Computed values

Zr6CoBi2 (P-62m) by r2SCAN -> Zr–Co nearest-neighbor distance 2.61 Å, Zr–Bi nearest-neighbor distance 3.04 Å
LaCrFeP<sub>2</sub> (I-4m2) by r2SCAN -> Cr–P nearest-neighbor distance 2.30 Å, Fe–P nearest-neighbor distance 2.30 Å, La–P nearest-neighbor distance 3.14 Å
Nd2AuP3 (Pnma) by r2SCAN -> nearest-neighbour P–P distance 2.19 Å, Au–P nearest-neighbor distance 2.45 Å, Nd–P nearest-neighbor distance 2.92 Å
YPt2In2 (P4/nmm) by r2SCAN -> Pt–In nearest-neighbor distance 2.61 Å, Y–Pt nearest-neighbor distance 3.12 Å
Cu<sub>2</sub>Zn<sub>6</sub>Al (C2/m) by r2SCAN -> Cu–Al nearest-neighbor distance 2.57 Å, Cu–Zn nearest-neighbor distance 2.61 Å, nearest-neighbour Zn–Zn distance 2.61 Å
C<sub>8</sub>H<sub>15</sub>ClN<sub>4</sub>O<sub>3</sub> (P-1) by r²SCAN+rVV10 -> H–Cl nearest-neighbor distance 2.11 Å
ordered ScHf<sub>0.25</sub>Zr<sub>0.75</sub> (Pmn2<sub>1</sub>) by r2SCAN -> Hf–Zr nearest-neighbor distance 3.14 Å, nearest-neighbour Zr–Zr distance 3.14 Å, Sc–Hf nearest-neighbor distance 3.17 Å, Sc–Zr nearest-neighbor distance 3.18 Å
Na<sub>6</sub>Nb<sub>8</sub>O<sub>15</sub>(PO<sub>4</sub>)<sub>5</sub> (R32) by r2SCAN -> P–O nearest-neighbor distance 1.50 Å, Nb–O nearest-neighbor distance 1.87 Å, Na–O nearest-neighbor distance 2.36 Å
LaCo<sub>4</sub>Zn<sub>8</sub> (I4/mmm) by r2SCAN -> nearest-neighbour Co–Co distance 2.42 Å, Co–Zn nearest-neighbor distance 2.52 Å, nearest-neighbour Zn–Zn distance 2.61 Å, La–Zn nearest-neighbor distance 3.10 Å
Ca<sub>2</sub>LaZn<sub>3</sub> (P4/mmm) by r2SCAN -> Ca–Zn nearest-neighbor distance 3.17 Å, La–Zn nearest-neighbor distance 3.25 Å
Tl2FePu3O12 (C2/m) by r2SCAN -> Pu–O nearest-neighbor distance 1.88 Å, Fe–O nearest-neighbor distance 1.90 Å, Tl–O nearest-neighbor distance 2.79 Å
EuFe<sub>2</sub>Cl<sub>8</sub> (P2/c) by r²SCAN+U+rVV10 -> Fe–Cl nearest-neighbor distance 2.21 Å, Eu–Cl nearest-neighbor distance 2.91 Å